## titanium disilicide (TiSi2) [#63], Fe diffusing by the vacancy mechanism, Ti-site substitution plus Ti vacancy, a < c < b cell convention
optB86b-vdW on r2SCAN geometries results
magnetic moment of Fe at the transition state: 0 μB

## hafnium carbide (HfC) [#225], interstitial Fe diffusion
optB86b-vdW on r2SCAN geometries results
magnetic moment of Fe at the transition state: 0.9 μB